DFT results

Within PBEsol ΔSCF on r²SCAN+rVV10 geometries, a surface Zn atom (bonded to 3 O, and to Cl of the adsorbate; 0.2 Å below the adsorbate-free surface's top heavy atom; one of 2 alike) beside reacted BCl3 (split into BCl2 (on O and Zn) and Cl (on Zn)) on clean (10-10) surface of wurtzite ZnO (coverage = 0.75/nm2) (remark: its lab check passed, but had no case like this; other products may be lower) is found to have a XPS chemical shift of Zn 2p3/2 from the substrate component of 0.64 eV.